Simulation summary

Within LAK + Boltzmann transport, bcc Mo(100) roughened by 0.5 monolayer of its own atoms on random lattice sites (mean of 2 samples, 159 Å² surface cell) (remark: the same calculation in r2SCAN missed its lab check; the bare face reconstructs in this cell) is found to have a fraction of drift momentum lost in surface scattering, 1 - p (0 if specular) of 0.808 and a surface-scattering contribution to the resistivity–thickness product per surface, thick-film limit of 10.86 μΩ cm nm. Within PBEsol + Boltzmann transport, O-covered fcc Ir(100) with one adatom in each (1×1) surface unit cell in an ordered array (minimal surface repeat unit) (remark: the same calculation in r2SCAN missed its lab check; the layer's order was imposed; the layer has no moiré or disorder to scatter from) is found to have a fraction of drift momentum lost in surface scattering, 1 - p (0 if specular) of 0.181 and a surface-scattering contribution to the resistivity–thickness product per surface, thick-film limit of 1.33 μΩ cm nm.